- ZnN6 (space group C2), +3% uniaxial strain along [100], other dimensions held: DFT (PBEsol) static permittivity 4.9
- CaY2O4 (space group Cmcm): r²SCAN+D3(BJ) static permittivity 25.8
- BaCu2SiS4 (space group I-42m): r2SCAN meta-GGA static permittivity 10.2
- Ba2GaNbO6 (space group Fm-3m), under biaxial strain of -1.5% in the (111) plane: r²SCAN+D3(BJ)-ATM static permittivity 26.8
- SrHfO3 (space group R-3), under biaxial strain of +1% in the (0001) plane: DFT (PBEsol) static permittivity 13.6; vs experiment: unstrained SrHfO3 (Pnma): static permittivity 28 (single crystal)
- Na2Li2ZrO4 (space group C2/m): DFT (PBEsol) static permittivity 11.4
- CsVOBr3Cl (space group P1): DFT (PBEsol) (remark: doubtful) static permittivity 8.1
- Ba2AuP (space group R3m): DFT (PBEsol) (remark: doubtful) static permittivity 17.5
- Cs2Rb2BeAsP (space group R3m), under biaxial strain of +2.25% in the (0001) plane: r2SCAN meta-GGA (remark: doubtful) static permittivity 8.9
- MgTiF6 (space group C2/m): DFT (PBEsol) static permittivity 6.3
- ZnCd5Te6 (space group P31m): DFT (PBEsol) (remark: doubtful) static permittivity 11.4
- Be6S5O (space group P31m), under biaxial strain of +0.8% in the (0001) plane: r²SCAN+D3(BJ) static permittivity 7.7
- NaAlS2 (space group I-42d): r2SCAN meta-GGA static permittivity 7.1
- AlPTeSe3 (space group P1): DFT (PBEsol) (remark: doubtful) static permittivity 12.4
- Cs2LiTlCl6 (space group Fm-3m): r2SCAN meta-GGA static permittivity 14.2
- K4ZnSb2 (space group R-3m), under biaxial strain of -2% in the (10-10) plane: DFT (PBEsol) (remark: doubtful) static permittivity 8.4
- BaPbS2 (space group Pm): DFT (PBEsol) (remark: doubtful: two programs disagree under PBEsol) static permittivity 31.4
- Cs2AsBr5 (space group I4mm): r2SCAN meta-GGA static permittivity 7.0
- CsTlO2 (space group R-3m), under biaxial strain of -0.75% in the (0001) plane: DFT-LDA static permittivity 15.8
- ScInS3 (space group R3c): DFT (PBEsol) static permittivity 22.4
- BaGa2SiSe6 (space group P1): DFT (PBEsol) static permittivity 14.4
- NaLiSrSiO4 (space group I-4), under biaxial strain of -1% in the (001) plane: DFT (PBEsol) static permittivity 10.2
- BaCaAg2Te2F2 (space group P4mm): DFT (PBEsol) static permittivity 16.8
- NaScAg2Cl6 (space group R3), under biaxial strain of -0.75% in the (0001) plane: DFT (PBEsol) static permittivity 9.8
- GeF3 (space group Fm-3m): r2SCAN meta-GGA static permittivity 20.7
- RbBaHgBi (space group F-43m): DFT (PBEsol) (remark: doubtful) static permittivity 31.6
- ZrGeO4 (space group I4_1/a), under biaxial strain of +4.5% in the (001) plane: DFT (PBEsol) static permittivity 21.3
- Fr2NbSeICl4 (space group I4mm): r2SCAN meta-GGA static permittivity 6.7
- ilmenite-type LiNbO3 (space group R-3), under biaxial strain of +0.5% in the (0001) plane: r2SCAN meta-GGA static permittivity 22.4; vs experiment: unstrained LiNbO3 (R3c): static permittivity 28 (single crystal, 298 K, component along modulating field)
- RaSnCl5F (space group Cm): r2SCAN meta-GGA static permittivity 8.6
- ZnIn2Se4 (space group P-42m): DFT (PBEsol) (remark: doubtful) static permittivity 11.9
- Al4TiSnO10 (space group Amm2): DFT (PBEsol) static permittivity 14.5